Calculated properties

Q: What does r²SCAN-D4/SMD//B3LYP-D4 give for aqueous-phase Si–O bond cleavage by H2O in a Si(CH₃)(OH)₂-OSiH₃ cluster model of low-k organosilicate glass (associative route in pure H₂O, 3 explicit waters in addition to the reactants) (remark: this method missed its lab check)?
A: The Gibbs free energy of association of the separated reactants into the reactant complex at 25 °C is 5.3 kJ/mol, the G(adduct intermediate) − G(separated reactants) at 25 °C is 94.2 kJ/mol and the Gibbs free energy of the product complex relative to the separated reactants at 25 °C is 19.1 kJ/mol.

Task: estimate the transition-state theory on r²SCAN+rVV10 result for the reaction Si-O + H2 → Si-H + H-O of one molecule with one Si-O bond in OSG (SiCOH) with two methyl groups per three Si atoms (modeled as Si₂₇C₁₈O₄₅H₅₄) (one bond chosen as representative, 1.64 Å long, coordination 3 O + 1 C at the attacked Si and 2 Si at the leaving O, angle at that O 138°) (remark: not checked against measurements; the glass is a bond-switching model; no tunnelling or back reaction).
Answer: log₁₀(k0/s⁻¹) at 25 °C, with the zero-point term absorbed into the prefactor k0 10.3, log10(k/s⁻¹) at 400 °C, with the molecule already next to the bond -10.6, log10 of the reaction rate per bond in s⁻¹ at 400 °C, in equilibrium with the gas at 1 bar -14.4, log₁₀(k0/s⁻¹) at 400 °C, with the zero-point term absorbed into the prefactor k0 10.4, log10(k/s⁻¹) at 900 °C, with the molecule already next to the bond -1.8 and log10 of the reaction rate per bond in s⁻¹ at 900 °C, in equilibrium with the gas at 1 bar -5.4

Q: What does PBE0-D3(BJ)//ωB97X-D3(BJ) give for gaseous SiMe2(SiMe3) (name: dimethyl(trimethylsilyl)silicon) (remark: not checked against measurements)?
A: The vertical ionisation energy (VIE) is 6.91 eV, the ionization energy (adiabatic) is 6.10 eV, the vertical electron affinity is 0.39 eV, the adiabatic electron affinity is 0.98 eV and the first VDE of the corresponding monoanion is 1.54 eV.

Q: What does r²SCAN+rVV10//rev-vdW-DF2 give for the reaction MoH2Cp2* → MoHCp2* + H* on Mo(110) precovered with 11.4 O per nm² (1.75 nm² cell) (remark: the same calculation in rev-vdW-DF2 missed its lab check on clean surfaces' barriers; the layer has a lower arrangement that the search missed; the barrier may be far too high, as the path may not begin at the reactant's lowest pose; the layer rearranges into a higher form than its reference, and a lower one may exist; a lower path, on which other bonds change too, may exist)?
A: The Ea from the adsorbed reactant is 1.84 eV and the energy of the activated complex relative to the reactant in the gas phase is -0.55 eV.

Q: What does binary-encounter-Bethe (BEB) theory on Hartree-Fock orbitals with an ωB97M-V threshold give for gaseous SnCp2 (name: bis(cyclopentadienyl)tin) (remark: not checked against measurements)?
A: The rate coefficient for ionization by electron impact (Maxwell–Boltzmann distribution, k_BT_e = 2 eV) is 1.7e-15 m³/s, the rate coefficient for ionization by electron impact (Maxwell–Boltzmann distribution, k_BT_e = 3 eV) is 9.9e-15 m³/s, the rate coefficient for ionization by electron impact (Maxwell–Boltzmann distribution, k_BT_e = 5 eV) is 4.9e-14 m³/s and the rate coefficient for ionization by electron impact (Maxwell–Boltzmann distribution, k_BT_e = 10 eV) is 2.1e-13 m³/s.

Task: estimate the ωB97X-D3(BJ) result for gaseous TeEtF⁻ (doublet, anion of: ethylfluorotellurium).
Answer: zero-point vibrational energy (ZPVE) 1.804 eV

Task: estimate the rev-vdW-DF2 result for the NiSi(111) slab with one Ru atom substituted at the Ni site 4.0 Å below its Ni/Si-terminated surface (cell edges b₀ < a₀ < c₀) (remark: this method missed its lab check on pure metals).
Answer: energy to replace one nickel atom with ruthenium, using solid ruthenium and ferromagnetic solid nickel as reservoirs 0.12 eV

Q: What does CCSD(T)//PBE0-D3(BJ) give for the gas-phase reaction IrCp(CO)2 + NH3 → Ir(NH2)(CO)2 + CpH (remark: not checked against measurements)?
A: The heat of reaction at 298 K (ΔH, negative if exothermic) is 154.6 kJ/mol.

Task: estimate the HSE06 on r²SCAN+rVV10 geometries result for wurtzite AlN with B on 16.7% of the cation sites ((0001) film at -3% biaxial strain, one quasi-random Al40B8N48 cell, uniform polarization reversal through the layered hexagonal structure) (remark: not checked against measurements).
Answer: ferroelectric switching barrier 471.5 meV per formula unit

Task: estimate the r²SCAN+rVV10 result for a polar o-phase (Pca21) ZrO₂ (110) film with 8 layers of metal ions and vacuum on both sides (polar axis ∥ c, surface O-to-F exchange (2 F per O) at a coverage of 1 exchanged O per 37 Å² on each face) (remark: not checked against measurements).
Answer: percentage change from bulk in the separation of cation layers 1 and 2 (labelled from the surface inwards, mean of upper and lower faces) -6.5 %, percentage change from bulk in the separation of cation layers 2 and 3 (labelled from the surface inwards, mean of upper and lower faces) 2.9 %, percentage change from bulk in the separation of cation layers 3 and 4 (labelled from the surface inwards, mean of upper and lower faces) -1.1 % and percentage change from bulk in the separation of cation layers 4 and 5 (labelled from the surface inwards, mean of upper and lower faces) 0.8 %

Q: What does RPBE//rev-vdW-DF2 give for atomic H adsorbed on Al-terminated γ-TiAl(110) (1.37 nm² surface supercell) (remark: not checked against measurements)?
A: The mean formation energy per adsorbate at 13.1 per nm², against H₂(g) is -0.20 eV, the mean formation energy per adsorbate at 17.5 per nm², against H₂(g) is -0.13 eV, the mean formation energy per adsorbate at 21.9 per nm², against H₂(g) is -0.07 eV and the mean formation energy per adsorbate at 23.4 per nm², against H₂(g) is -0.06 eV.

Task: estimate the transition-state theory on rev-vdW-DF2//r²SCAN+rVV10 result for the reaction RuCp2 → C10H9Ru* + H* (by C-H scission, on the surface's metal atoms; RuCp2 = bis(cyclopentadienyl)ruthenium) at a full inhibitor layer of 3-hexyne (bound by hexyne → C6H9* + ½ H2; 2.8 per nm²) on clean TiN(100) surface (1.78 nm² supercell, gas pressure 10 Pa) (remark: not checked against measurements; a higher saddle may lie on the way; an unconfirmed saddle; with estimated vibrations).
Answer: log kb (base 10, backward reaction, s⁻¹) at 250 °C 7.1 and log10 of the reactive uptake coefficient at 250 °C -26.5

Q: What does PBE0-D3(BJ) give for the gas-phase reaction Hf(NMe2)3(acac) → Hf(NMe2)2(acac) + NMe2 (acac: acetylacetonato)?
A: The r(Hf-N), leaving ligand, reactant geometry is 2.046 Å, the total WMBO to the leaving ligand is 0.93, the relaxed stretching force constant of the bond being broken is 289 N/m, the Bader charge of the leaving ligand in the reactant is -0.61 e and the unrelaxed electronic dissociation energy is 392 kJ/mol.

Q: What does r²SCAN with HSE06 band edges give for Si(O) in alpha-Al₂O₃ [R3̄c, rhombohedral] (remark: an unsure finite-size correction; such peaks were too low in GaN)?
A: The free-to-bound emission peak (radiative hole capture, initial q = +3) is 3.02 eV.

Q: What does rev-vdW-DF2 give for a parallel WSe₂ bilayer whose stacking order changes from AbA BcB to AbA CaC as one layer slides over the other (in-plane lattice strained +2% along both axes, site letters run upward, cations lowercase and anions uppercase) (remark: not checked against measurements; sensitive to the choice of valence shells)?
A: The shear domain wall energy γDW from the Frenkel-Kontorova model is 0.918 eV/nm, the tensile domain wall energy γDW from the Frenkel-Kontorova model is 1.440 eV/nm and the domain wall width w_tensile (FK model) is 5.88 nm.

Q: What does ωB97M-V//PBE0-D3(BJ) in PySCF give for the gas-phase reaction [Ag(NH2)]2 → 2 Ag(NH2) (remark: not checked against measurements)?
A: The ΔH_diss(298 K) is 197.8 kJ/mol.

Task: estimate the LAK on r²SCAN geometries result for an O atom (bonded to 3 In; 3.38 Å from the defect) at interstitial H (charge -1; as a hydroxyl; nearest metals In at 2.6 Å, In at 2.7 Å, In at 3.0 Å, In at 3.1 Å and In at 3.2 Å) in amorphous In₂O₃ (remark: such values missed their lab check; a learned potential made the glass; it may ionize in a larger cell; metals trap two of the electrons, and in HSE06 such forms are almost never as stable as charge +1; includes a lasting rearrangement of the glass).
Answer: oxygen-17 quadrupolar coupling C_Q 4.85 MHz

Q: What does r2SCAN give for H trapped at a vacancy of V in VC [Fm-3m] (H next to 5 V, host C displaced off the lattice sites) (remark: run without spin, though r2SCAN would give the crystal moments; rough, from a coarse k-mesh)?
A: The defect relaxation volume is -0.3 Å3.

Task: estimate the optB88-vdW//r²SCAN+rVV10 result for WF6 adsorbed on a full inhibitor layer of acetic acid (bound by AcOH + OH* → C2H3O2* + H2O; 3.4 per nm²) on a-SiO₂ (4.1 OH/nm²) (1.45 nm² surface unit cell) (remark: not checked against measurements; one patch of a glass that a learned potential made; the slab has a lower form).
Answer: non-dissociative adsorption energy (negative if bound) -0.51 eV

Task: estimate the transition-state theory on rev-vdW-DF2//r²SCAN+rVV10 (no better than guessing on published processes) result for the initial uptake of (diisopropylamino)silane after the inhibitor aniline (100 Pa; a layer with a one-molecule gap in each cell wherever it stays) on bare Cu(111) versus amorphous SiO2 with 4.1 OH per nm² (precursor at 10 Pa) (remark: this method missed its lab check on sticking probabilities; first steps on ideal surfaces, not a film's selectivity; one patch of a glass that a learned potential made; the reference surface relaxed to a lower form; the slab has a lower form; this approach missed its lab check on selectivity; uptake on Cu(111) is rough).
Answer: log10(R_Cu(111)/R_SiO₂) for uptake at 150 °C 0.1, log10(R_Cu(111)/R_SiO₂) for uptake at 250 °C 1.0 and log10(R_Cu(111)/R_SiO₂) for uptake at 350 °C 1.9

Q: What does HSE06 on r²SCAN geometries give for an O atom (bonded to 1 In, 2 Ga and 1 Zn; 2.35 Å from the defect) at an O vacancy holding two H (charge 0; as two H on metals; the missing O was bonded to 1 Ga and 3 Zn; nearest metals Zn at 1.7 Å, Zn at 1.9 Å, Zn at 1.9 Å, Ga at 2.4 Å and In at 3.5 Å) in amorphous phase of In-Ga-Zn-O with 1:2:1 cation stoichiometry (remark: such values missed their lab check; a learned potential made the glass; includes a lasting rearrangement of the glass)?
A: The oxygen-17 quadrupolar coupling C_Q is -3.24 MHz.

Task: estimate the r²SCAN with HSE06 band edges result for H(O) in t-HfO₂ (using elemental reference phases for the atomic chemical potentials) (remark: not checked against measurements).
Answer: defect formation energy at mid-gap 3.71 eV and defect charge state q (EF at midgap) 3 e

Q: What does r²SCAN ΔSCF on r²SCAN+rVV10 geometries give for a C atom (bonded to O and Co, and to Ir of the surface) of intact adsorbed CoCp(CO)2 on Ir(111), with a quarter layer of O in fcc hollows (2×2) (coverage 0.98 per nm²) (remark: its lab check passed, but had no case like this; partly dissociated, with a bond stretched by over 18%; at best metastable, as a reacted form is lower; a bond of the surface opens)?
A: The C 1s XPS peak position on a Fermi-referenced binding-energy scale calibrated with one measured line is 285.68 eV.

Task: estimate the LAK on r²SCAN geometries result for an In atom (with a share of the trapped electrons; neighbours O at 2.13, 2.19, 2.21 and 2.29 Å; nearest metal In at 2.81 Å; 1.84 Å from the defect) at an O vacancy (charge 0; the missing O was bonded to 2 In and 1 Ga; nearest metals In at 1.7 Å, In at 1.8 Å, Ga at 2.2 Å, Ga at 2.9 Å and In at 3.4 Å) in a-InGaZnO₄ (low density, 5.24 g/cc) (remark: such values missed their lab check, which had only other elements; a learned potential made the glass; the sign means little, as η is near 1).
Answer: ¹¹⁵In nuclear quadrupole coupling constant (C_Q) -302 MHz and quadrupole asymmetry parameter η 0.98